{"formula": "monoclinic Sr2VBr6", "sg": "C2/m", "case": "temperature: 300", "xc": "r²SCAN+U+rVV10", "remark": "without scattering by spins", "lattice thermal conductivity along the most conductive direction at 300 K (dispersion-corrected r2SCAN+U) [W/m·K]": 2.5, "average κ_L at 300 K without isotope scattering (r2SCAN+U, phonon BTE) [W/m·K]": 1.79, "lattice thermal conductivity along the a axis at 300 K from the Boltzmann transport equation with r2SCAN+U [W/m·K]": 1.47, "κ_lat,b (300 K, BTE, r²SCAN+U) [W/m·K]": 2.53, "c-axis lattice thermal conductivity at 300 K from the Boltzmann transport equation with r2SCAN+U [W/m·K]": 1.36}